Calculated properties

ZrO₂:(La,H) in the polar Pca2₁ phase, 6.25% cation-site La and 3.12% anion-site H (zero stress, single Zr₃₀La₂O₆₂H₂ SQS, homogeneous polarization switching via the tetragonal phase) was studied in PBEsol (remark: the same calculation in r2SCAN+rVV10 missed its lab check; real films switch at far lower fields), where its intrinsic coercive field from the path's steepest slope (forward) equals 9.4 MV/cm and its intrinsic coercive field from the path's steepest slope (backward) equals 5.3 MV/cm.

An O atom (in CO; bonded to C) of reacted CO2 (split into O (on Al) and CO (on Al)) on bare Al(111) surface (adsorbed at a surface density of 0.91 × 10¹⁴ per cm²) was studied in r²SCAN+rVV10 (remark: other products may be lower), where its bond length O-C equals 1.14 Å and its height above the adsorbate-free surface's top heavy atom equals 3.3 Å.